DFT results

| crystal | space group | system | method | effective mass of electrons [m₀] |
|---|---|---|---|---|
| Mg3Hg2SeTe4 | R3m | +1% biaxial strain in the (0001) plane | r2SCAN | 0.08 |